Simulation summary

* hydroxyl-terminated α-Al2O3(0001) at a bridging OH coverage of 15.3 nm⁻², Zr atom (bonded to 4 N, and to O of the surface) of intact adsorbed Zr(NEtMe)4, coverage 0.73 per nm²: r2SCAN+rVV10 smallest bond length d(Zr–N) 2.08 Å, largest bonded Zr–N distance 2.13 Å, Zr–O bond length to the surface 2.70 Å, vertical position with respect to the top non-H surface atom prior to adsorption 2.8 Å
* amorphous InGaZnO4 with 6.9 OH groups/nm², Zr atom (in C8H25N4Zr; bonded to 4 N, and to 2 O of the surface) of reacted Zr(NMe2)4 (turned into C8H25N4Zr (with H from the slab, on Ga and O)), coverage 0.86 per nm²: r2SCAN+rVV10 (remark: one small patch, and a learned potential made the glass; the surface is metastable, as it has a lower form; other products may be lower) smallest bond length d(Zr–N) 2.09 Å, largest bonded Zr–N distance 2.46 Å, shortest Zr–O_surf bond distance 2.08 Å, length of the longest bond from zirconium to surface oxygen 2.16 Å, vertical position with respect to the top non-H surface atom prior to adsorption 1.2 Å
* amorphous SiO2 with 4.1 OH groups/nm², Zr atom (in C4H12N2Zr; bonded to 2 N, and to 2 O of the surface) of the adsorbed product of the step O-H* + O-Zr(NMe2)3* → (O)2Zr(NMe2)2* + HNMe2 (earlier: Zr(NMe2)4 binds at O-H and loses NMe2 as HNMe2), coverage 0.69 per nm²: r2SCAN+rVV10 (remark: one small patch, and a learned potential made the glass; the surface is metastable, as it has a lower form; the product may have lower forms) smallest bond length d(Zr–N) 2.00 Å, largest bonded Zr–N distance 2.01 Å, shortest Zr–O_surf bond distance 2.03 Å, length of the longest bond from zirconium to surface oxygen 2.07 Å, vertical position with respect to the top non-H surface atom prior to adsorption 0.0 Å